## Mo3WS12 (P4)
TM results
remark: doubtful: it includes the strain energy of another functional's geometry
alloy formation enthalpy from the P4/ncc parent compounds WS₃ and MoS₃: -0.172 meV atom⁻¹